Crystal  Space group  Case  Functional  Ge–S nearest-neighbour bond length for charge +4 [Å]  Ge off-site displacement, q = +4 [Å]  Ge–Zn nearest-neighbour bond length for charge +1 [Å]  Ge off-site displacement, q = +1 [Å]  Ge–Zn nearest-neighbour bond length for charge 0 [Å]  Ge off-site displacement, q = 0 [Å]
S₃SeZn₄  P4̄3m  substitutional Ge on the S site, ordered alloy  hybrid DFT (HSE06)  2.45  1.77  2.50  0.14  2.46  0.00